Computed values

DFT-PBEsol gives neutral Co on the Fe site (Co_Fe) (site 4 of 4) in MnFe6Co (Amm2, no. 38) (32-atom simulation cell, with respect to the elemental phases) a defect formation energy of 0.15 eV.
PET-OMat-S (machine-learned potential) gives a neutral Si vacancy (site 1 of 6) in Ti3TaSi8 (Cm) (24-atom cell, from the pure elements) a defect formation energy of 0.57 eV.